{"compound": "Sc2IrIn", "space_group": "Fm-3m", "method": "r2SCAN+rVV10", "formation energy from the elements [eV atom⁻¹]": -0.73}
{"compound": "MgSb₂I₂", "space_group": "P3̄m1", "method": "r2SCAN+rVV10", "formation energy from the elements [eV atom⁻¹]": -0.70}
{"compound": "K₆Mg₃As₄S₁₂", "space_group": "I4̄3d", "method": "HSE06", "formation energy from the elements [eV atom⁻¹]": -0.99}
{"compound": "Sc₇O₂N₅", "space_group": "P1̄", "method": "r2SCAN", "formation energy from the elements [eV atom⁻¹]": -2.55}
{"compound": "Mo2Be2C3", "space_group": "P63/mmc", "method": "r2SCAN", "formation energy from the elements [eV atom⁻¹]": -0.22}
{"compound": "W₇N", "space_group": "I4/mmm", "method": "r2SCAN", "formation energy from the elements [eV atom⁻¹]": 0.08}
{"compound": "BeCo₂N₂", "space_group": "Pm", "system": "non-spin-polarized", "method": "r2SCAN", "formation energy from the elements [eV atom⁻¹]": 0.03}
{"compound": "TeSe₂O₆", "space_group": "Pa3̄", "method": "r2SCAN+rVV10", "formation energy from the elements [eV atom⁻¹]": -0.79}
{"compound": "Li₃BC₂", "space_group": "P3̄m1", "method": "vdW-DF-cx", "formation energy from the elements [eV atom⁻¹]": -0.13}
{"compound": "TiZn₂Sn", "space_group": "P4/mmm", "method": "r2SCAN", "formation energy from the elements [eV atom⁻¹]": -0.21}
{"compound": "ZrTe2Se", "space_group": "P21/m", "method": "r2SCAN+D4", "formation energy from the elements [eV atom⁻¹]": -0.97}
{"compound": "Cu₂Be₁₁Te₁₂", "space_group": "P3m1", "method": "r2SCAN", "formation energy from the elements [eV atom⁻¹]": -0.36}